Simulation summary

## YInN2 in Pna21, (010) face
r²SCAN results
surface energy: 1.39 J/m2

## MgGaAlS4 in I-4, (101) face
r²SCAN results
remark: may be polar
surface energy: 0.61 J/m2

## Cu2InGaSe4 in I-4, (110) surface
r²SCAN results
surface energy: 0.42 J/m2

## 6R-calcium disilicide, (01-15) face
r²SCAN results
surface energy: 1.01 J/m2

## ordered HgSe0.25S0.75 in Pmn21, (010) face
r2SCAN+rVV10 results
surface energy: 0.31 J/m2

## PN5S3F2 in R3m, (40-41) surface
r2SCAN+rVV10 results
surface energy: 0.14 J/m2

## Ca4Sb2Te in Fd-3m, (211) face
r2SCAN+rVV10 results
surface energy: 0.72 J/m2

## cadmium hexafluorozirconate in R-3, (01-12) face
r2SCAN+rVV10 results
surface energy: 0.45 J/m2

## Tl2CdGeTe4 in I-42m, (310) face
r²SCAN results
surface energy: 0.23 J/m2

## CaRh3Si2 in Imma, (011) face
r²SCAN results
surface energy: 1.83 J/m2

## Fe6GaAl5 in Cmmm, (010) surface
r²SCAN results
surface energy: 1.81 J/m2

## HfV47N24 in Cm, (11-1) face
r²SCAN results
surface energy: 2.78 J/m2